compound  space group  system  theory  remark  result  experimental value
rhombohedral Ga₂TeSe  R3m, #160  2D sheet, 2 layers  revPBE+D3(BJ)  doubtful  IP 4.73 eV  -
galena (PbS)  Fm-3m  -  HSE06  -  calculated bandgap 0.92 eV  band gap = 0.4 eV (298 K)
SnGe2SiO8  P-1  -  SevenNet-l3i5+D3(BJ) (machine-learned potential)  -  bulk modulus K 220 GPa  -
wurtzite ZnSe  P6₃mc, #186  (101̄0) surface plane, 3.4 Å film  PBEsol  -  IP 5.71 eV  ZnSe (F-43m): ionisation energy = 6.82 eV (vacuum-cleaved surface)
monoclinic Na₄SiGeO₆  Cm, #8  -  PBEsol0  -  calculated bandgap 5.61 eV  -
α-Al₂O₃  R3̄c, #167  (0001) surface plane, 8.7 Å film  r²SCAN+D4  -  calculated minimum direct band gap 5.542 eV  bulk Al2O3 (α, R-3c): band gap = 8.8 eV (300 K)
AlIn5As6  Cm  (010) surface, 12.8 Å film  PBE  doubtful: it includes the strain energy of another functional's geometry  γ_surf 0.49 J/m²  -
trigonal Cd₃ZnS₃Se  P3m1, #156  Vac_{S}⁰ (site 3 of 3), 32-atom cell  PBE  -  average outward relaxation of the first-neighbor shell around the defect -0.212 Å; greatest distance moved by any host atom 0.461 Å  -
hafnium selenide HfSe₂  -  2D sheet  PBEsol  -  IP 5.46 eV  -
monoclinic Mn₂SiGe  P2₁, #4  (100) surface plane, 13.9 Å film  PBE  -  magnetic moment per atom 0.74 μB per atom  -
rhombohedral RbBe₂BO₃F₂  R32, #155  Vac_{F}⁰, 36-atom cell  r²SCAN  -  average outward relaxation of the first-neighbor shell around the defect 0.051 Å; greatest distance moved by any host atom 0.051 Å  -
fcc Cu  -  Mn_{Cu}, 1 in 27  PBEsol  -  cell parameter a 3.581 Å; ⟨d⟩ from the doped site to its 12 NNs 2.541 Å; volume change per atom 0.821 %  -